Computed values

crystal, symmetry, case, method, remark, result
Zn5S2SeTe2, C222, -, HSE06@PBE, -, calculated bandgap energy 1.79 eV
In3SbSe6, -, free-standing 2D crystal, LDA, doubtful: the gap is so narrow that the bands may be crossed or inverted, calculated bandgap energy 0.14 eV
KCuPbN2, P-4m2, -, PET-MAD-S 1.6 (machine-learned potential), -, heat of formation 0.66 eV/atom
SrLa2Sn3O9, P-3m1, at 10 gigapascals, PET-OMat-S (machine-learned potential), -, volume 13.9 Å³/atom